{"formula": "Hf3Ga2", "sg": "P4/mbm, no. 127", "xc": "r²SCAN", "mean density of states in a window of roughly ±0.2 eV centred on EF [states/eV per atom]": 0.998}
{"formula": "Sr2ZrPt3Sb4", "sg": "P-4m2, no. 115", "case": "+1.2% biaxial strain in the (001) plane", "xc": "PBEsol", "mean density of states in a window of roughly ±0.2 eV centred on EF [states/eV per atom]": 0.446, "energy difference ΔE with respect to the unstrained lattice [meV per atom]": 2.060, "direction-averaged in-plane stress σip (positive for tension) [GPa]": 1.169}
{"formula": "Au3InSn2", "sg": "P4mm, no. 99", "xc": "vdW-DF-C09", "mean density of states in a window of roughly ±0.2 eV centred on EF [states/eV per atom]": 0.453}
{"formula": "Zr2NiGa", "sg": "P4/mmm", "xc": "PBEsol", "mean density of states in a window of roughly ±0.2 eV centred on EF [states/eV per atom]": 0.873, "average electron speed at the Fermi level [10⁵ m/s]": 2.957}
{"formula": "NbNi3", "sg": "Pmmn", "case": "-3% uniaxial strain along [100], other dimensions held", "xc": "PBEsol", "mean density of states in a window of roughly ±0.2 eV centred on EF [states/eV per atom]": 0.631, "energy difference ΔE with respect to the unstrained lattice [meV per atom]": 14.20, "applied uniaxial stress (σ > 0 for tension) [GPa]": -13.13}
{"formula": "nickel trialuminide (NiAl3)", "sg": "Pmmm, no. 47", "xc": "v2-sregTM", "mean density of states in a window of roughly ±0.2 eV centred on EF [states/eV per atom]": 0.408, "average electron speed at the Fermi level [10⁵ m/s]": 7.186}
{"formula": "V2Ru3Ir3", "sg": "R-3m, no. 166", "case": "+3.6% shear strain between [0001] and [11-20]", "xc": "HSE06", "remark": "doubtful: the k-mesh, or the interpolation on it, may be too coarse", "mean density of states in a window of roughly ±0.2 eV centred on EF [states/eV per atom]": 0.617}
{"formula": "TiZrPtS6", "sg": "P3m1, no. 156", "case": "at 3 GPa", "xc": "rev-vdW-DF2", "mean density of states in a window of roughly ±0.2 eV centred on EF [states/eV per atom]": 0.183}
{"formula": "AgTlRuF6", "sg": "F-43m", "xc": "r²SCAN", "remark": "doubtful: the average over energy may be far from the value at the Fermi level itself, and can even change the other way", "mean density of states in a window of roughly ±0.2 eV centred on EF [states/eV per atom]": 0.831}
{"formula": "CoCu2", "sg": "P-3m1", "case": "-1.5% biaxial strain in the (0001) plane", "xc": "r²SCAN", "mean density of states in a window of roughly ±0.2 eV centred on EF [states/eV per atom]": 0.522, "average electron speed at the Fermi level [10⁵ m/s]": 5.520, "spin polarization near EF [%]": -50.41, "largest local spin magnetic moment μ_spin [μ_B]": 1.932}
{"formula": "Zr3S3Se2Te", "sg": "P3m1, no. 156", "case": "-1.6% biaxial strain in the (0001) plane", "xc": "r2SCAN+D3(BJ)", "mean density of states in a window of roughly ±0.2 eV centred on EF [states/eV per atom]": 0.181, "energy difference ΔE with respect to the unstrained lattice [meV per atom]": 5.151, "direction-averaged in-plane stress σip (positive for tension) [GPa]": -2.122}
{"formula": "Ca2MgAuN", "sg": "P4/mmm, no. 123", "case": "on the lattice of Ca2MgZnN", "xc": "HSE06", "mean density of states in a window of roughly ±0.2 eV centred on EF [states/eV per atom]": 0.412, "Voigt–Reuss–Hill shear modulus [GPa]": 30.14, "polycrystalline Young's modulus (Hill) [GPa]": 76.66, "elastic tensor component C11 [GPa]": 101.2, "elastic tensor component C12 [GPa]": 21.50, "elastic tensor component C13 [GPa]": 36.38}
{"formula": "Ti3Ru2Cu", "sg": "P4/mmm, no. 123", "case": "+1.6% uniaxial strain along [001]", "xc": "PBEsol", "mean density of states in a window of roughly ±0.2 eV centred on EF [states/eV per atom]": 0.698, "energy difference ΔE with respect to the unstrained lattice [meV per atom]": 1.569, "applied uniaxial stress (σ > 0 for tension) [GPa]": 2.590}
{"formula": "ScGa2", "sg": "P6/mmm", "xc": "revTPSS", "mean density of states in a window of roughly ±0.2 eV centred on EF [states/eV per atom]": 0.369, "average electron speed at the Fermi level [10⁵ m/s]": 5.862}
{"formula": "AlB2N2P", "sg": "Imm2, no. 44", "xc": "PBEsol", "mean density of states in a window of roughly ±0.2 eV centred on EF [states/eV per atom]": 0.128}
{"formula": "PbZnSe2", "sg": "P4/mmm", "case": "on the lattice of PbCdSe2", "xc": "LDA", "mean density of states in a window of roughly ±0.2 eV centred on EF [states/eV per atom]": 0.256, "average electron speed at the Fermi level [10⁵ m/s]": 6.172}